DFT results

Mg2Sc6O (Fm-3m), at 6 GPa; WC; density of states within about 0.2 eV of the Fermi level 1.032 states/eV per atom
Bi2RuFeO6 (P4/mmm); PBEsol+SOC; density of states within about 0.2 eV of the Fermi level 0.521 states/eV per atom; largest spin moment on one atom 3.396 μB; largest orbital moment on one atom, in size 0.068 μB
Te3Se4 (C2/m); LDA; density of states within about 0.2 eV of the Fermi level 0.257 states/eV per atom
CuAgSe3 (C2); r²SCAN; density of states within about 0.2 eV of the Fermi level 0.487 states/eV per atom